DFT results

crystal, system, functional, remark, E_act vs. separately adsorbed reactants [eV]
IrF6* + Zn* → IrF5* + ZnF* on Ir(111) (15.5 Zn/nm² precoverage), lateral cell area: 1.03 nm², r2SCAN+rVV10//rev-vdW-DF2, "the same calculation in rev-vdW-DF2 missed its lab check on clean surfaces' barriers; the path may rise further; a lower minimum lies just before the saddle; only an estimate, as no saddle converged; further bonds break past the saddle; the top lies below the separated reactants or products", -0.13